DFT results

We ran DFT-PBEsol on a (0001)-oriented surface of Mg$_6$In$_8$Ga (R$\bar{3}$, no. 148) (t$_{film}$ = 12.2 Å) and found that its surface energy is 0.48 J/m2.
When a (100)-oriented surface of Ga$_2$BN$_3$ (Imm2, no. 44) (t$_{film}$ = 7.4 Å) is calculated with r2SCAN+rVV10 (remark: doubtful: it includes the strain energy of another functional's geometry), the surface energy is 1.83 J/m2.
When the (001) surface of Mo2Ge3 (C2/m) (8.0 Å film) is calculated with MACE-MPA-0 (machine-learned potential), the surface energy is 1.45 J/m2.
When the (100) surface of MgLa2Y (I-4m2) (12.3 Å film) is calculated with DFT-r2SCAN, the surface energy is 0.80 J/m2.